Computed values

| Crystal | Space group | Case | Method | Remark | d(Al–O) of the most stretched bond at shear strain γ = 17.5% [Å] | d(Al–O) of the most stretched bond at shear strain γ = 19.2% [Å] | d(Al–O) of the most stretched bond at shear strain γ = 21% [Å] |
|---|---|---|---|---|---|---|---|
| Al2O3 | R-3c | corundum-type structure, in shear on (11-20) along [1-100], other stresses relaxed | r2SCAN meta-GGA | past the first instability in r2SCAN | 2.287 | 2.373 | 2.469 |